Simulation summary

Within GGA-PBEsol, the band of the Si-O stretch of O bonded to Hf and Si (mixed with the antisymmetric Hf-O stretch of O bonded to Hf and Si; the lower in wavenumber of 2 such; one mode per cell) at the reacting site after the step (O)2HfCl2* + H2O → (O)2HfCl(OH)* + HCl (earlier: HfCl4 binds at O-H and loses Cl as HCl, then the grafted group loses Cl as HCl to another O-H) on amorphous SiO2 with 4.1 OH per nm² (1.5 nm² cell) (remark: one small patch, and a learned potential made the glass; the product may have lower forms) is found to have an average interatomic distance in the bonds that stretch of 1.608 Å.